An O atom (bonded to 1 In, 1 Ga and 1 Zn; 2.75 Å from the defect) at interstitial H (charge -1; as a hydroxyl; nearest metals Zn at 2.6 Å, In at 2.7 Å, Ga at 2.7 Å, Zn at 2.8 Å and Ga at 2.9 Å) in low-density amorphous InGaZnO₄ (4.75 g/cm³) was studied in r²SCAN (remark: not checked against measurements; a learned potential made the glass; metals trap two of the electrons, and in HSE06 such forms are almost never as stable as charge +1; includes a lasting rearrangement of the glass; without the cell's charged background, about 0.2 eV higher per unit of positive charge; with the core hole its sign may differ), where its initial-state O 1s core-level shift (CLS) from the mean O binding energy in the defect-free film equals -0.35 eV and its O 1s BE shift (initial state only, same atom, defective minus pristine) equals -0.26 eV.